Computed values

GeTe [Cmc21] by r²SCAN+rVV10 -> density 5.85 g/cm³, energy above competing phases 55 meV/atom, cohesive energy 3.30 eV/atom [experiment: GeTe (R3m): cohesive energy = 3.05 eV per atom (heats of formation); GeTe (rhombohedral, R3m): density = 6.19 g/cm³]
orthorhombic Na2SeO4 [Fddd, #70] by r²SCAN+rVV10 -> density 3.32 g/cm³, energy above competing phases -132 meV/atom, cohesive energy 3.86 eV/atom [experiment: density = 3.2 g/cm³]
Sr4Ga3Al3O12Te [P-43n] by DFT-r2SCAN -> density 3.71 g/cm³, energy above competing phases 22 meV/atom, cohesive energy 5.53 eV/atom
rhombohedral RaNbO3 [R-3m, #166] by DFT-r2SCAN -> density 8.14 g/cm³, energy above competing phases 39 meV/atom, cohesive energy 6.26 eV/atom, states at Fermi level 0.22 per eV per atom
monoclinic GaSeCl [P2_1/m, #11] by r²SCAN+D4 -> density 3.89 g/cm³, energy above competing phases 33 meV/atom [experiment: GaSeCl (phase not stated): density = 3.54 g/cm³]
hexagonal Cs2S2O6 [P6_3mc, #186] by r²SCAN+rVV10 -> density 3.68 g/cm³, energy above competing phases 21 meV/atom, cohesive energy 4.31 eV/atom [experiment: Cs2S2O6 (hexagonal K1_2, P6322): density = 3.49 g/cm³]
tetragonal La4H9 [I4/mmm, #139] by r²SCAN+rVV10 -> density 5.28 g/cm³, energy above competing phases -3 meV/atom, cohesive energy 3.67 eV/atom, states at Fermi level 0.22 per eV per atom
K2Au3Pb [Pmma] by DFT (LDA) -> density 9.08 g/cm³, states at Fermi level 0.37 per eV per atom
monoclinic YZr3S6 [C2/m, #12] by DFT-r2SCAN -> density 4.18 g/cm³, energy above competing phases 13 meV/atom, cohesive energy 5.88 eV/atom, states at Fermi level 0.47 per eV per atom
rhombohedral Na2Ca2I3Br3 [R3, #146] by BEEF-vdW -> density 3.37 g/cm³
triclinic Hg5Sn2F12 [P-1, #2] by r²SCAN+rVV10 -> density 7.40 g/cm³, cohesive energy 3.14 eV/atom
V2O5 [I4/m], no spin by DFT-r2SCAN -> density 3.54 g/cm³, cohesive energy 5.80 eV/atom [experiment: V2O5 (Pmmn): density = 3.4 g/cm³ (given as relative density), cohesive energy = 5.6292 eV per atom (0 K)]